Calculated properties

Task: estimate the r²SCAN result for ZrRuAl2 (P4/mmm).
Answer: wavelength (dip in reflectance) 570 nm and reflectance (dip in reflectance) 36 %

Q: What does r2SCAN+rVV10 give for orthorhombic AmICl (Pnma, no. 62)?
A: The other spins edge below the valence band top is 2.64 eV and the other spins edge above the conduction band bottom is 0.42 eV.

Q: What does r²SCAN give for tetragonal RuMgLa<sub>2</sub>Sr (P4/mmm, no. 123)?
A: The permittivity at 633 nm (ε1) is -4.1 and the permittivity at 633 nm (ε2) is 14.

Q: What does r2SCAN+U give for Fe2NbV3(PO4)6 (P1)?
A: The hole mass (at 19° from the normal to the ab plane) is 20 m_e and the hole mass (at 5° from a) is 47 m_e.

Q: What does r²SCAN give for Hf3Rh2CuGaAl2 (Amm2)?
A: The mean Bader basin volume (Hf) is 13.8 Å³, the mean Bader basin volume (Rh) is 24.1 Å³, the mean Bader basin volume (Cu) is 20.7 Å³, the mean Bader basin volume (Ga) is 16.7 Å³ and the mean Bader basin volume (Al) is 10.6 Å³.

Q: What does r²SCAN give for Ho2OsGe2 (C2/m)?
A: The electrons per atom (filled shells, Ge 4p) is 2.9 and the band centre from the Fermi level (filled shells, Ge 4p) is -3.37 eV.

Q: What does r2SCAN+rVV10 shifted to the HSE06 gap give for Rb2CaUTe4 (P2/m)?
A: The refractive index at long wavelengths is 2.34, the electronic permittivity is 5.46, the refractive index at 589 nm is 2.60, the birefringence at long wavelengths is 0.170, the birefringence at 589 nm is 0.346 and the onset of direct absorption at 1 per μm is 2.14 eV.

Task: estimate the r²SCAN result for cubic InPtPdMg (F-43m, no. 216).
Answer: states at the Fermi level 0.36 per eV per atom

Q: What does r²SCAN give for cubic IrRuNbMg (F-43m, no. 216)?
A: The electrons per atom (filled shells, Nb 4d) is 4.2, the band centre from the Fermi level (filled shells, Nb 4d) is -3.70 eV, the electrons per atom (filled shells, Ru 4d) is 7.5, the band centre from the Fermi level (filled shells, Ru 4d) is -2.86 eV, the electrons per atom (filled shells, Ir 5d) is 8.1 and the band centre from the Fermi level (filled shells, Ir 5d) is -3.75 eV.

Q: What does r²SCAN give for LaAl3Ge3 (R-3)?
A: The mean Bader basin volume (La) is 23.2 Å³, the mean Bader basin volume (Al) is 9.6 Å³ and the mean Bader basin volume (Ge) is 37.5 Å³.

Q: What does r²SCAN give for tetragonal Al<sub>3</sub>Pd<sub>4</sub>MgSr<sub>2</sub> (P-4m2, no. 115)?
A: The volume is 20.5 Å³ per atom.

Q: What does HSE give for monoclinic Nb<sub>2</sub>FeCa<sub>2</sub>O<sub>8</sub> (C2/c, no. 15)?
A: The sizes of the largest moments within atomic spheres (Fe) is 3.43 μB.

Task: estimate the r2SCAN+rVV10 result for NaMgIn2Br5 (Cmc21).
Answer: field gradient Vzz (Na) -1.06 ×10²¹ V/m², field gradient's asymmetry (Na) 0.29, quadrupole coupling size (Na) 2.65 MHz, highest NQR line (Na) 1.35 MHz, field gradient Vzz (Mg) 0.22 ×10²¹ V/m² and field gradient's asymmetry (Mg) 0.93

Task: estimate the r2SCAN+rVV10 result for rhombohedral BiYTe<sub>3</sub> (R3m, no. 160).
Answer: mean Bader charge (Y) 1.83 e, mean Bader charge (Bi) 0.78 e and mean Bader charge (Te) -0.87 e

Task: estimate the r²SCAN result for huntite (CaMg<sub>3</sub>C<sub>4</sub>O<sub>12</sub>).
Answer: energy above hull 5 meV/atom, cohesive energy 5.85 eV/atom and density 2.89 g/cm³
Experiment gives CaMg3C4O12 (R32) a density of 2.88 g/cm³ (huntite, 299 K, X-ray).

Q: What does r²SCAN give for Ti2AgAl3 (R-3m)?
A: The field gradient Vzz (Ti) is -0.67 ×10²¹ V/m², the field gradient's asymmetry (Ti) is 0.00, the quadrupole coupling size (Ti) is 4.00 MHz, the highest NQR line (Ti) is 0.858 MHz, the field gradient Vzz (Ag) is 2.13 ×10²¹ V/m² and the field gradient's asymmetry (Ag) is 0.00.

Q: What does r²SCAN give for tetragonal Sn<sub>4</sub>InAg<sub>15</sub> (P4/mmm, no. 123)?
A: The plasma frequency is 7.06 eV, the rms Fermi velocity is 11.0 ×10⁵ m/s, the resistivity times mean free path is 11.3 ×10⁻¹⁶ Ω m², the lowest plasma frequency is 6.56 eV, the highest plasma frequency is 7.30 eV and the resistivity times mean free path along best axis is 10.5 ×10⁻¹⁶ Ω m².

Task: estimate the r2SCAN+rVV10 result for C23H13NO2 (P21/m).
Answer: hole mass (along b) 6.7 m_e, hole mass (at 9° from c) 14 m_e and hole mass (at 9° from the normal to the bc plane) 30 m_e

Task: estimate the r2SCAN+rVV10 result for triclinic C<sub>6</sub>H<sub>12</sub>N<sub>4</sub>OS (P-1, no. 2).
Answer: elastic constant (C11) 27.8 GPa, elastic constant (C12) 14.1 GPa, elastic constant (C13) 11.8 GPa, elastic constant (C22) 18.2 GPa, elastic constant (C23) 6.2 GPa and elastic constant (C33) 64.6 GPa

Task: estimate the r²SCAN result for tetragonal Al<sub>2</sub>Ir<sub>3</sub>Fe (P4/mmm, no. 123).
Answer: reflectance (450 nm) 50 %, reflectance (550 nm) 47 %, reflectance (633 nm) 46 % and reflectance (650 nm) 47 %

Task: estimate the r²SCAN result for monoclinic Ba<sub>6</sub>Ge<sub>2</sub>O (P2<sub>1</sub>/c, no. 14).
Answer: electrons per atom (filled shells, Ba 5p) 5.9, band centre from the valence band top (filled shells, Ba 5p) -14.40 eV, electrons per atom (filled shells, Ge 4s) 1.8, band centre from the valence band top (filled shells, Ge 4s) -7.49 eV, electrons per atom (filled shells, Ge 4p) 4.2 and band centre from the valence band top (filled shells, Ge 4p) -1.29 eV

Q: What does r2SCAN+rVV10 give for monoclinic CeLi<sub>2</sub>Rb<sub>2</sub>Se<sub>4</sub> (C2/m, no. 12)?
A: The electron mass (along b) is 22 m_e.

Q: What does HSE give for rhombohedral AgBaSb (R3m, no. 160)?
A: The theoretical band gap is 0.43 eV.

Task: estimate the r²SCAN result for monoclinic Ga<sub>4</sub>Zn<sub>2</sub>Hf<sub>3</sub> (C2/m, no. 12).
Answer: absorption of a small sphere in water (400 to 700 nm) 11 μm²/μm³ and absorption of a small sphere in water (700 to 1350 nm) 5.2 μm²/μm³